DFT results

Crystal  Symmetry  Method  Result
Ca2RbCs2F7  I4/mmm, no. 139  r²SCAN + spin-orbit coupling  spin-splitting energy ΔE (VB) 0.00 meV; spin-splitting parameter α of the valence band 0.00 eV Å; conduction-band spin splitting 0.00 meV; linear spin-splitting coefficient of the conduction band 0.00 eV Å
CdSr3O4  Cmmm, no. 65  r²SCAN + spin-orbit coupling  spin-splitting energy ΔE (VB) 0.00 meV; spin-splitting parameter α of the valence band 0.00 eV Å; conduction-band spin splitting 0.00 meV; linear spin-splitting coefficient of the conduction band 0.00 eV Å
antiperovskite Ca3PN  Pnma, no. 62  r²SCAN + spin-orbit coupling  spin-splitting energy ΔE (VB) 0.00 meV; spin-splitting parameter α of the valence band 0.00 eV Å; conduction-band spin splitting 0.00 meV; linear spin-splitting coefficient of the conduction band 0.00 eV Å
KFrH4  P1, no. 1  r²SCAN + spin-orbit coupling  spin-splitting energy ΔE (VB) 49 meV; conduction-band spin splitting 17 meV
C28H12F4N4O2S2  P-1, no. 2  r²SCAN + spin-orbit coupling  spin-splitting energy ΔE (VB) 0.00 meV; spin-splitting parameter α of the valence band 0.00 eV Å; conduction-band spin splitting 0.00 meV; linear spin-splitting coefficient of the conduction band 0.00 eV Å
Ga2BaTe4  P4/nbm, no. 125  r²SCAN + spin-orbit coupling  spin-splitting energy ΔE (VB) 0.00 meV; spin-splitting parameter α of the valence band 0.00 eV Å; conduction-band spin splitting 0.00 meV; linear spin-splitting coefficient of the conduction band 0.00 eV Å
KCu7S4  P1  r²SCAN + spin-orbit coupling  spin-splitting energy ΔE (VB) 10 meV; spin-splitting parameter α of the valence band 0.20 eV Å; conduction-band spin splitting 0.00 meV
CeNaRbO3  P2_1/m, no. 11  r²SCAN + spin-orbit coupling  spin-splitting energy ΔE (VB) 0.00 meV; spin-splitting parameter α of the valence band 0.00 eV Å; conduction-band spin splitting 0.00 meV; linear spin-splitting coefficient of the conduction band 0.00 eV Å
CsAcO2  P63/mmc  r²SCAN + spin-orbit coupling  spin-splitting energy ΔE (VB) 0.00 meV; spin-splitting parameter α of the valence band 0.00 eV Å; conduction-band spin splitting 0.00 meV; linear spin-splitting coefficient of the conduction band 0.00 eV Å
Rb2Ag2HfSe4  C222  r²SCAN + spin-orbit coupling  spin-splitting energy ΔE (VB) 16 meV; conduction-band spin splitting 0.00 meV
Bi3SbSe6  P2_1/m, no. 11  r²SCAN + spin-orbit coupling  spin-splitting energy ΔE (VB) 0.00 meV; spin-splitting parameter α of the valence band 0.00 eV Å; conduction-band spin splitting 0.00 meV; linear spin-splitting coefficient of the conduction band 0.00 eV Å
VHTe2  R3m, no. 160  r²SCAN + spin-orbit coupling  spin-splitting energy ΔE (VB) 19 meV; spin-splitting parameter α of the valence band 0.62 eV Å; conduction-band spin splitting 41 meV
dimagnesium cobalt pentahydride  I4mm, no. 107  r²SCAN + spin-orbit coupling  spin-splitting energy ΔE (VB) 0.00 meV; spin-splitting parameter α of the valence band 0.11 eV Å; conduction-band spin splitting 0.00 meV
LiHI  C2/m  r²SCAN + spin-orbit coupling  spin-splitting energy ΔE (VB) 0.00 meV; spin-splitting parameter α of the valence band 0.00 eV Å; conduction-band spin splitting 0.00 meV; linear spin-splitting coefficient of the conduction band 0.00 eV Å
Cs4US5  I4  r²SCAN + spin-orbit coupling  spin-splitting energy ΔE (VB) 0.00 meV; conduction-band spin splitting 5 meV
C6H9NO3  Pca2_1, no. 29  r²SCAN + spin-orbit coupling  spin-splitting energy ΔE (VB) 0.00 meV; conduction-band spin splitting 0.00 meV